First-principles data

Fe2Si3 in No. 164 | r²SCAN | ΔEf: -0.17 eV atom⁻¹
C18H14ClNO3 in No. 4 | r²SCAN+rVV10 | ΔEf: -0.17 eV atom⁻¹